* HfSiC2 (R3m), under uniaxial strain of +1.5% in the [1-100] direction: HSE06@PBE calculated band gap 1.97 eV
* CdPb5S6 (Cmm2): rev-vdW-DF2 (remark: doubtful: the gap is so narrow that the bands may be inverted) m_e* 0.24 m_e
* LiPtGa2 (Fm-3m): vdW-DF2 ΔE_f -0.49 eV/atom
* Pt3Ni3Al2 (Pmmm): PET-OMat-S (machine-learned potential) average volume per atom 13.2 Å3/atom
* Pt2Te2SeS (Pm): PET-MAD-S 1.6 (machine-learned potential) softest optical mode frequency at q = 0 (negative if unstable) 82.06 cm^-1
* SnSiO4 (Cmmm): GGA-PBE maximum first-shell bond length around tin 2.104 angstrom
* Ga2PCl (P-6m2): rev-vdW-DF2 reciprocal of the direction-averaged inverse hole effective mass 1.006 m_e
* silver subfluoride (Ag2F) (P-3m1): DFT-LDA (remark: doubtful: it includes the strain energy of another functional's geometry) ΔE_f -0.68 eV/atom; vs measured: formation enthalpy -211 kJ/mol (298.15 K)
* Sn2Pb4Se3Te3 (Cm): GGA-PBEsol ΔE_f -0.41 eV/atom
* CoCO3 (R-3c), on the lattice of MnCO3: MACE-MPA-0 (machine-learned potential) softest optical mode frequency at q = 0 (negative if unstable) 84.65 cm^-1
* Mo3InS3 (P63/m): DFT-LDA (remark: without LO-TO splitting) top zone-centre optical mode 370 cm^-1
* NbSTe (R3m): DFT-LDA density of states within about 0.2 eV of the Fermi energy 1.054 states/eV per atom, mean Fermi speed 2.093 10⁵ m/s
* MgSnO2 (Imma), ε = -3.6% along [010], all other strain components zero: PBE+D3(BJ) m_e* 0.41 m_e
* Ce2SnSiO8 (I-4m2): GGA-PBE unit-cell parameter a 7.177 angstrom, lattice parameter c 6.654 angstrom, D_calc 5.377 g cm⁻³, mean nearest-neighbor separation 1.890 angstrom, minimum first-shell distance around Ce 2.224 angstrom, maximum first-shell bond length around cerium 2.395 angstrom
* AgCu5Sn2 (Pm), under uniaxial strain of +0.75% in the [100] direction: DFT-LDA unit-cell parameter a 4.865 angstrom, lattice constant b 4.270 angstrom, lattice parameter c 5.463 angstrom, D_calc 9.703 g cm⁻³, mean nearest-neighbor separation 2.596 angstrom, minimum first-shell distance around Ag 2.623 angstrom
* niningerite (magnesium sulphide): GGA-PBEsol Hill shear modulus 55.08 GPa, VRH Young's modulus 134.0 GPa, C11 154.0 GPa, C12 40.96 GPa, C44 54.15 GPa